compound, space group, case, method, remark, result
As2 Bi1 Te3, P-3m1, shear strain of +3.6% between the [1-100] and [0001] directions, rev-vdW-DF2, -, energy relative to the unstrained cell 4.733 meV/atom; shear stress 1.452 GPa
ordered HgSe0.75Te0.25, R3m, "biaxial ε_∥ = +1%, (0001) plane", Stillinger-Weber (force field), -, "energy relative to the unstrained cell 1.410 meV/atom; mean in-plane stress, positive in tension 0.765 GPa"
Be1 Ga2 Te4, I-4, "biaxial ε_∥ = +2%, (001) plane", DFT-PBEsol, -, "energy relative to the unstrained cell 4.163 meV/atom; mean in-plane stress, positive in tension 1.244 GPa"
C14 TaCo2, P63/mmc, "+1% biaxial strain in the (0001) plane, other dimensions held", EAM (force field), -, "energy relative to the unstrained cell 3.429 meV/atom; mean in-plane stress, positive in tension 4.114 GPa"
Se1 V1, P63/mmc, "biaxial ε_∥ = -1.2%, (10-10) plane", MACE-MPA-0 (machine-learned potential), not the ground state, "energy relative to the unstrained cell 0.694 meV/atom; mean in-plane stress, positive in tension -0.512 GPa"
chalcopyrite AgAlSe2, -, "biaxial ε_∥ = +0.5%, (001) plane", AM05, -, "energy relative to the unstrained cell 0.205 meV/atom; mean in-plane stress, positive in tension 0.277 GPa"
Mn1 Ni1 O7 V2, C2, under uniaxial strain of -1.5% in the [001] direction, MACE-MPA-0 (machine-learned potential), not the ground state, "energy relative to the unstrained cell 0.929 meV/atom; uniaxial stress, positive in tension -1.542 GPa"
Gd2S3-type Y2O3, -, under uniaxial strain of -3% in the [010] direction, DFT-PBEsol, -, "energy relative to the unstrained cell 11.34 meV/atom; uniaxial stress, positive in tension -9.615 GPa"
Pb5ZnSe6, C2/m, "+3% uniaxial strain along [001], other dimensions held", PET-OMAD-S (machine-learned potential), -, "energy relative to the unstrained cell 4.832 meV/atom; uniaxial stress, positive in tension 1.821 GPa"
Ag2 Ge1 S3, Cc, "biaxial ε_∥ = +3%, (001) plane", DFT-PBEsol, -, "energy relative to the unstrained cell 11.12 meV/atom; mean in-plane stress, positive in tension 2.824 GPa"
GdCuSi, P63/mmc, -1.5% biaxial strain in the (10-10) plane, MACE-MPA-0 (machine-learned potential), -, "energy relative to the unstrained cell 4.178 meV/atom; mean in-plane stress, positive in tension -2.367 GPa"
As1 P3 Pd2 Sr1, Imm2, "biaxial ε_∥ = +0.8%, (010) plane", HSE12s, -, "energy relative to the unstrained cell 1.607 meV/atom; mean in-plane stress, positive in tension 1.550 GPa"
B11 TiAg, P4/nmm, under uniaxial strain of -1.6% in the [110] direction, PET-OMAD-S (machine-learned potential), -, "energy relative to the unstrained cell 0.267 meV/atom; uniaxial stress, positive in tension -0.318 GPa"
Ge6Se5Te, C2/m, +1% uniaxial strain along [010], DFT-PBEsol, -, "energy relative to the unstrained cell 0.548 meV/atom; uniaxial stress, positive in tension 0.873 GPa"
Ba2 O8 Si3, P21, "(001) biaxial strain, ε_∥ = +1.5%, ε_⊥ = 0", DFT-PBEsol, -, "energy relative to the unstrained cell 2.712 meV/atom; mean in-plane stress, positive in tension 1.780 GPa"
In6AlP5Sb2, R3m, "+2.4% biaxial strain in the (0001) plane, other dimensions held", MACE-MPA-0+D3(BJ) (machine-learned potential), -, "energy relative to the unstrained cell 13.29 meV/atom; mean in-plane stress, positive in tension 3.089 GPa"
SrO, P63/mmc, +1% biaxial strain in the (11-20) plane, rigid-ion Morse (force field), -, "energy relative to the unstrained cell 1.589 meV/atom; mean in-plane stress, positive in tension 1.474 GPa"
SrCaY4O8, Amm2, +2.4% biaxial strain in the (001) plane, DFT-PBEsol, -, "energy relative to the unstrained cell 10.93 meV/atom; mean in-plane stress, positive in tension 5.157 GPa"
Cd2 Cs1 Na2 O4 Rb1, C2, "biaxial ε_∥ = -2.4%, (001) plane", PET-OMat-S (machine-learned potential), -, "energy relative to the unstrained cell 4.700 meV/atom; mean in-plane stress, positive in tension -1.620 GPa"
1T-PtS2, P-3m1, +2% biaxial strain in the (10-10) plane, GFN1-xTB (tight binding), -, "energy relative to the unstrained cell -189.6 meV/atom; mean in-plane stress, positive in tension 3.898 GPa"
Cd1 Pb4 S4 Te1, I4/m, under uniaxial strain of +1% in the [100] direction, DFT-PBEsol, -, "energy relative to the unstrained cell 0.548 meV/atom; uniaxial stress, positive in tension 0.721 GPa"
CaIrAl4Si2, P4/mmm, +1.2% shear strain between [100] and [001], PET-OMAD-S (machine-learned potential), -, energy relative to the unstrained cell 0.427 meV/atom; shear stress 0.649 GPa
Hg2 Mg1 Te4 Zn1, Pmm2, under uniaxial strain of -3% in the [001] direction, optB88-vdW, -, "energy relative to the unstrained cell 1.851 meV/atom; uniaxial stress, positive in tension -0.524 GPa"
pyrite-type PdSe2, -, +2% axial strain along [010] at fixed cross-section, MACE-MPA-0 (machine-learned potential), -, "energy relative to the unstrained cell 2.079 meV/atom; uniaxial stress, positive in tension 1.523 GPa"
Pb5HgSe6, C2/m, +1.5% biaxial strain in the (001) plane, GFN1-xTB (tight binding), -, "energy relative to the unstrained cell 3.133 meV/atom; mean in-plane stress, positive in tension 1.317 GPa"
ordered Cd0.5Zn0.5Te, R3m, "biaxial ε_∥ = -2%, (0001) plane", bond-order (force field), -, "energy relative to the unstrained cell 5.088 meV/atom; mean in-plane stress, positive in tension -1.412 GPa"
Se4 Te1 Zr1, C2/m, "biaxial ε_∥ = +3%, (100) plane", r2SCAN+rVV10, -, "energy relative to the unstrained cell 16.89 meV/atom; mean in-plane stress, positive in tension 3.226 GPa"
Hg5 S1 Se1 Te3, R3m, "biaxial ε_∥ = -1.6%, (0001) plane", DFT-r2SCAN, -, "energy relative to the unstrained cell 3.940 meV/atom; mean in-plane stress, positive in tension -1.205 GPa"
Fe2 In3, P-3m1, "(0001) biaxial strain, ε_∥ = +2%, ε_⊥ = 0", PET-OMat-S (machine-learned potential), -, "energy relative to the unstrained cell 7.850 meV/atom; mean in-plane stress, positive in tension 3.085 GPa"
Cd1 Pb1 S1 Te1, R3m, "biaxial ε_∥ = +3%, (0001) plane", DFT-PBEsol, -, "energy relative to the unstrained cell 11.64 meV/atom; mean in-plane stress, positive in tension 2.339 GPa"
NaGaTe2, P-4m2, +0.5% biaxial strain in the (001) plane, vdW-DF-C09, -, "energy relative to the unstrained cell 0.235 meV/atom; mean in-plane stress, positive in tension 0.203 GPa"
C1 Ge6 Pb1 Si6, Cm, "biaxial ε_∥ = -1%, (001) plane", DFT-r2SCAN, -, "energy relative to the unstrained cell 2.505 meV/atom; mean in-plane stress, positive in tension -1.927 GPa"